Within r2SCAN, a Zn atom (with a share of the trapped electrons; neighbours O at 1.96, 2.02 and 2.03 Å; nearest metal Zn at 2.40 Å; 1.83 Å from the defect) at an O vacancy holding one H (charge -1; as H on metal; the missing O was bonded to 4 Zn; nearest metals Zn at 1.6 Å, Zn at 1.8 Å, Zn at 1.8 Å, Zn at 2.3 Å and Zn at 3.1 Å) in amorphous 1:3:6 indium-gallium-zinc oxide (remark: not checked against measurements; a learned potential made the glass; metals trap two of the electrons, and in HSE06 such forms are almost never as stable as charge +1; without the cell's charged background, about 0.2 eV higher per unit of positive charge; with the core hole its sign may differ) is found to have an initial-state Zn 1s binding-energy shift (relative to its element's mean in the defect-free film) of 0.39 eV and an initial-state Zn 1s binding-energy shift (relative to the same atom without the defect) of 0.63 eV.
Within HISS, N vacancy close to the GaN(1-100)/Si3N4 interface (0.5 Å from interface 2 on the GaN side, at a site with 3 Ga and 1 Si nearest neighbours) (remark: one site in one model; a metastable level in HSE06; includes a wider rearrangement of the stack; not converged with the cell's size; the same calculation in HSE06 missed its lab check) is found to have a transition level above valence band of GaN (+2/+1) of 1.13 eV.
a single Ni adatom on Rh(111) with both in-plane lattice constants reduced by 1.5% was studied in PBEsol (remark: not checked against measurements; functionals disagree on its spin), where its hopping diffusion barrier in the easiest direction equals 0.152 eV.
An O atom (bonded to 3 In and 1 Zn; 3.43 Å from the defect) at an O vacancy holding two H (charge 0; as two H on metals; the missing O was bonded to 4 In; nearest metals In at 2.1 Å, In at 2.3 Å, In at 2.4 Å, In at 2.8 Å and Zn at 3.7 Å) in indium zinc oxide (amorphous, 2 In per 1 Zn) was studied in HSE06 on r2SCAN geometries (remark: such values missed their lab check; a learned potential made the glass), where its quadrupole coupling C_Q of ¹⁷O equals 3.12 MHz.
a free-standing (101) film of 6 cation layers cut from tetragonal (P42/nmc) ZrO2 (indexed on a 3.6 × 3.6 × 5.2 Å cell, bare, doped with 1 Zn for Zr and 1 O vacancy per 45 Å² cell, dopants in the second cation layer) was studied in one-shot HSE06 on r2SCAN+rVV10 orbitals and geometries (remark: the same calculation in r2SCAN+rVV10 missed its lab check; the doped film is only metastable with the dopants in the middle; includes a rearrangement of a face with the dopants in the middle), where its segregation energy from the film's middle (negative if favorable) equals -1.107 eV per Zn.
Within HSE06 on r2SCAN geometries, Se dopant on the Ge lattice site at the Shockley partial with 30° between its line and Burgers vector in Ge [Fd-3m, no. 227] (Burgers vector 1/6⟨112⟩, line along ⟨110⟩, glide plane (111), core structure: glide set, with its core atoms paired along the line, one defect per 16.1 Å of line) (remark: the same calculation in r2SCAN missed its lab check in Si; an electronic state is unsure) is found to have a binding energy to the dislocation (positive if they attract, Fermi level 0.11 eV above the valence band) of 0.46 eV and a binding energy to the dislocation (positive if they attract, Fermi level 0.61 eV above the valence band) of 1.20 eV.
Rh migration by the vacancy mechanism in NbSi2 [P6222] (on Si's site, paired with a vacancy of Si) was studied in r2SCAN (remark: not checked against measurements; activation energies built on it missed their lab check), where its migration barrier (along [001]) equals 1.25 eV, its upper bound on the migration barrier (in all three dimensions) equals 1.46 eV and its top of the highest hop in which the guest moves (above the lowest guest-vacancy pair) equals 1.25 eV.
Within HSE06, a Ta dopant on an Al site in corundum (Al2O3) (charge 0, spin 1, about C3 symmetry, nucleus: O with 4 Al at 1.86 to 2.00 Å, 3.22 Å from the atom with the most spin, mean of 3 alike) is found to have a principal ¹⁷O hyperfine value (smallest in size) of -0.61 MHz, a principal ¹⁷O hyperfine value (middle in size) of -0.77 MHz, a principal ¹⁷O hyperfine value (largest in size) of -2.32 MHz and a core-polarization part of the isotropic ¹⁷O hyperfine coupling of 0.23 MHz.
Within DD-RSH-CAM, Pd on Ta's site in B-Ta2O5 [C2/c] (remark: less sure for a partly filled d or f shell) is found to have a transition level above valence band (+1/0) of 1.67 eV, a transition level below conduction band (+1/0) of 3.98 eV, a transition level above valence band (0/-1) of 2.15 eV, a transition level below conduction band (0/-1) of 3.49 eV, a transition level above valence band (-3/-4) of 5.11 eV and a transition level below conduction band (-3/-4) of 0.53 eV.
Within HSE06, a Ca dopant on a Mg site in ordered Mg0.5Zn0.5O [Pmc21, no. 26] (ordered alloy, chemical potentials referenced to the elemental phases) (remark: not checked against measurements) is found to have a formation energy with Fermi level in mid gap of 0.10 eV, a most stable charge with Fermi level in mid gap of 0.00 e and a formation energy with Fermi level at valence band top (charge 0) of 0.10 eV.
Within r2SCAN with HSE06 band edges, a Si dopant on a Ga site in luzonite Ga0.75Al0.25As [P-43m, no. 215] (ordered alloy) (remark: this method missed its lab check) is found to have a highest stable charge of 1 e and a lowest stable charge of 0.00 e.
gaseous Ru(SiCl3)F4 was studied in ωB97X-D3(BJ) (remark: a species has a lower, rearranged form), where its dipole moment equals 2.36 D.
Within RPBE, rhenium cobalt boride (ReCoB) [Pnma, no. 62] (remark: not checked against measurements; the lattice has imaginary phonons at 295 K in one or more functionals) is found to have a Fermi surface area summed over both spins of 21.4 Å⁻², a mean Fermi velocity of 2.18 ×10⁵ m/s and a density of states at the Fermi level of 0.679 states/(eV atom).
An ordered monolayer of the phosphonic acid C4H11O3P (R-PO(OH)2 → RPO3H* + ½ H2, R = butyl) on bare NiAl(110) (4.33 molecules per nm², 1 per cell) was studied in BEEF-vdW on rev-vdW-DF2 geometries (remark: not checked against measurements), where its reaction energy per molecule (from the uncoated surface and the gas, negative if favourable) equals -2.31 eV and its work function of the uncoated surface equals 4.93 eV.
An O atom (bonded to 4 In; 2.97 Å from the defect) at an O vacancy (charge +2; the missing O was bonded to 4 In; nearest metals In at 2.2 Å, In at 2.6 Å, In at 2.7 Å, In at 2.8 Å and In at 3.6 Å) in amorphous In2O3 was studied in HSE06 on r2SCAN geometries (remark: such values missed their lab check; a learned potential made the glass; includes a lasting rearrangement of the glass), where its quadrupole coupling C_Q of ¹⁷O equals -1.97 MHz.
Within PBEsol, a single Sb adatom at an A step (with a square microfacet) of Ag(111) is found to have an energy at the step's foot relative to the terrace of -0.887 eV.
perovskite SrTiO3 with 4 Ba for Sr in 8 formula units (one quasi-random cell, (111) film at 0% biaxial strain, space group Cc, pseudocubic axes a ≤ b ≤ c, single domain at 0 K and fixed strain) was studied in PBEsol (remark: the same calculation in r2SCAN+rVV10 missed its lab check; for one orientation of the dopants; seems to include a switch that may be irreversible; the cell is polar, so this may be a frozen ferroelectric's response; omits the quantum motion that keeps real SrTiO3 non-polar), where its permittivity between fields of ±1 MV/cm (normal to the film) equals 403, its polarization induced by 1 MV/cm (normal to the film, in the stiffer sense) equals 24.92 μC/cm² and its energy density stored at 1 MV/cm (normal to the film, in the stiffer sense) equals 3.71 J/cm³.
(001)-oriented polar orthorhombic ZrO2 (space group Pca2_1) between short-circuited (110)-oriented molybdenum electrodes (8 cation planes thick, bcc Mo strained to fit the film, abrupt single-domain model, polarization counted from cubic fluorite, with 1/2 H added for each outermost cation at its top interface, polarized toward the top interface) was studied in PBEsol on r2SCAN+rVV10 geometries (remark: not checked against measurements), where its shift of the top interface's electron barrier from the stoichiometric interface's equals -0.06 eV.
Within HSE06 on r2SCAN geometries, an O atom (neighbours Ga at 1.87 Å (which has 4 O), Ga at 1.93 Å (4 O), Ga at 1.95 Å (5 O); 2.26 Å from the defect) at an O vacancy (charge 0; the missing O was bonded to 1 In and 2 Ga; nearest metals Ga at 1.6 Å, Ga at 2.1 Å, In at 2.2 Å, Ga at 3.0 Å and Ga at 3.3 Å) in indium gallium oxide (amorphous, 1 In per 5 Ga) (remark: such values missed their lab check; a learned potential made the glass) is found to have a quadrupole coupling C_Q of ¹⁷O of 5.75 MHz and a field-gradient asymmetry η of 0.52.
monoclinic β-Ga2O3 (C2/m) with 4.17% of the Ga atoms replaced by Re (1.6×10²¹ cm⁻³) (uncharged dopants in a regular array, each next to 6 oxygen atoms, r2SCAN lattice as before doping, mirror-only site symmetry, SOC ignored) was studied in TASK on r2SCAN geometries (remark: not checked against measurements; dopant states pin the Fermi level, so the carrier count is an estimate), where its magnetic moment per dopant equals 2.04 μB, its magnetic moment on Re equals 1.77 μB and its magnetic moment on Re's neighbors equals 0.05 μB.
The reaction NH3(g) + C2H5* → NH2* + C2H6(g) (exchange with a surface group; the molecule's H atom bonds to the surface group's C atom, and the rest of the molecule stays on the surface) at a surface In atom on H-precovered InN(0001), reaction site excepted (H adatoms at 0.75 per surface atom, one of them on an adjacent In, 1.30 nm² cell) was studied in rev-vdW-DF2//r2SCAN+rVV10 (remark: not checked against measurements; includes a rearrangement after desorption), where its desorption energy of the gaseous product equals -0.19 eV.
AlF-covered Ir(100) (lateral cell area: 1.19 nm²) was studied in r2SCAN+rVV10//rev-vdW-DF2 (remark: not checked against measurements), where its mean adsorption energy per adsorbate (negative if bound) (13.4 per nm²) equals -4.50 eV.
the cleavage of the Si–Ge bond by aqueous OH⁻ in the Si(GeH3)(OH)2-GeH3 cluster model of SiGe (no further explicit waters, etchant at 1 mol/L, associative path) was studied in DLPNO-CCSD(T)/CBS//B3LYP-D4 plus ωB97M-V/SMD solvation (remark: this method missed its lab check; in ωB97M-V/SMD it lies below a neighboring minimum, so is no barrier from that side; with so few waters the separated reactants lie too high, so the etchant seems too reactive), where its Gibbs energy of the second transition state relative to the separated reactants (Si-Ge breaks, 25 °C) equals -54.7 kJ/mol.
Within DD-RSH-CAM, a Ru dopant on a Ge site in rutile GeO2 [P42/mnm, no. 136] (remark: less sure for a partly filled d or f shell; the host's gap may be too wide) is found to have a transition level above valence band (+1/0) of 1.71 eV, a transition level below conduction band (+1/0) of 3.48 eV, a transition level above valence band (0/-1) of 3.68 eV and a transition level below conduction band (0/-1) of 1.52 eV.